Computed values

According to GGA-PBEsol, migration of the iron interstitial in monoclinic HfO₂ (path: the lowest for long-range travel within one plane, charge 0) (remark: the supercell may bias an open shell's anisotropy; not checked against measurements) has a slope of the migration barrier with tensile biaxial strain in the (001) plane of -147 meV/% and a slope of the migration barrier with tensile strain under uniaxial stress along [100] of -20 meV/%. At the HSE level, migration of the copper interstitial in ordered Hf₀.₅Zr₀.₅O₂ (Pc) (an ordered alloy, path: the lowest for long-range travel along one line, charge +2) (remark: a rival form or path lies close; the supercell may bias an open shell's anisotropy; not checked against measurements) shows a slope of the migration barrier with tensile biaxial strain in the (001) plane of -36 meV/% and a slope of the migration barrier with tensile strain under uniaxial stress along [100] of -18 meV/%.